Computed values

crystal	symmetry	case	theory	remark	electron work function [eV]
NbSc2Zn	P4/mmm	(110) surface, 8.7 Å film	N12	-	3.5
GeMoRu	-	(11-20)-cut slab, about 8 Å thick (on the ordered crystal's own axes)	DFT (PBEsol)	-	4.8
FeN2	Pnnm	(010) surface, 4.6 Å film	r²SCAN+SOC	-	4.5
HfN4Ti2Zr	P4mm	(110) surface, 4.4 Å film	DFT (r2SCAN)	-	2.8
Cu3Rh	I4/mmm	(100) surface, 3.7 Å film	DFT (PBEsol)	-	4.9
Al6Cu2NiPt	Cm	(010) surface, 6.2 Å film	DFT (PBEsol)	-	4.7
AgAu2SrZn2	P-3m1	(10-10) surface, 3.9 Å film	MS-B86bl	-	4.2
AlPtU	P-62m	(10-10) surface, 5.9 Å film	DFT-LDA	-	3.2
Ba3Au2Ge4	-	(001) film, about 9 Å thick (on the ordered crystal's own axes), with Ca for the outermost Ba	hybrid DFT (HSE06)	-	3.9
Mo3Ta3W2	Immm	(100) surface, 6.4 Å film	hybrid DFT (HSE06)	doubtful: the cells may differ in a second way, such as a distortion that only some of them made, so their differences needn't come from the stated change	3.9
WMoGe4	P4/mmm	(110) surface, 4.7 Å film	DFT (PBEsol)	-	4.6
VW4Si10	Fmmm	(001) surface, 11.3 Å film	HISS	-	4.2